[DFT (r2SCAN)] molybdenum (Mo) in Im-3m, cubic, (100) cleavage with Zr replacing Mo atoms at the fracture plane, zirconium sheet concentration 2.52/nm², equivalent to 1 in every 4 primitive planar cells, neutral supercell, split at an interlayer distance of 1.58 Å (remark: r2SCAN probably overstates the clean faces' magnetism): traction (at a rigid opening of 0.25 Å) = 28.9 GPa, traction (at a rigid opening of 0.45 Å) = 37.9 GPa, traction (at a rigid opening of 0.65 Å) = 39.8 GPa, traction (at a rigid opening of 0.9 Å) = 36.7 GPa, traction (at a rigid opening of 1.4 Å) = 26.5 GPa, traction (at a rigid opening of 2.2 Å) = 12.1 GPa